Calculated properties

HSE12 predicts that RuRhPtAl3 (Amm2) has a calculated band gap of 0.00 eV.
DFT-HSE06 gives MnRhCoSi (F-43m) a B<sub>0</sub> of 186 GPa.
MS1 gives FrNa<sub>2</sub>TaO<sub>4</sub> (I-42m) a conduction-band effective mass of 0.49 m₀.
vdW-DF-cx predicts that TaWSe2Te2 (P-6m2) (remark: doubtful: it includes the strain energy of another functional's geometry) has an enthalpy of formation of -0.36 eV per atom.
LAK predicts that KCdAs (P4/nmm) has a calculated band gap of 0.80 eV.
r²SCAN+SOC predicts that ReNi<sub>2</sub> (Cmcm) has a V/N of 11.8 Å3/atom.
DFT-PBEsol predicts that TiIrRhPt (Pmmm) (-3% uniaxial strain along [100]) has a V/N of 14.0 Å3/atom.
HISS+SOC predicts that TiVW6 (P4/mmm) (remark: doubtful: the average over energy may be far from the value at the Fermi level itself, and can even change the other way) has a DOS near E<sub>F</sub> (about ±0.2 eV) of 0.505 states/eV per atom.
mTASK predicts that KBiSSe (R3m) has a conduction-band effective mass of 0.30 m₀.
WC predicts that In<sub>5</sub>N<sub>4</sub>P (R3m) (under an applied pressure of 20 GPa) has a DOS near E<sub>F</sub> (about ±0.2 eV) of 0.059 states/eV per atom.
DFT-HSE06 predicts that RbKNaF<sub>3</sub> (Imm2) (remark: doubtful: the cell and its end members may not have kept one structure) has a ΔE<sub>mix</sub> vs. Immm RbNa<sub>2</sub>F<sub>3</sub> and Immm RbK<sub>2</sub>F<sub>3</sub> of 21.99 meV atom⁻¹.
DFT-PBEsol predicts that Ca<sub>2</sub>N<sub>2</sub>Cl (C2/c) has an elastic Debye temperature θ<sub>D</sub> of 410.4 K.
DFT-r2SCAN predicts that K<sub>2</sub>NaAg<sub>3</sub>Sb<sub>2</sub> (R-3m) has a conduction-band effective mass of 0.34 m₀.
r²SCAN+rVV10 gives Mg<sub>2</sub>CdZnO<sub>4</sub> (I-42m) (remark: doubtful: it includes the strain energy of another functional's geometry) an enthalpy of formation of -2.18 eV per atom.
DFT-r2SCAN gives Ba<sub>2</sub>ZrSnN<sub>4</sub> (I-4) a conduction-band effective mass of 0.46 m₀.
DFT (LDA) predicts that Al3AsSb2 (Imm2) has a softest optical mode frequency at q = 0 (negative if unstable) of 67.23 cm⁻¹.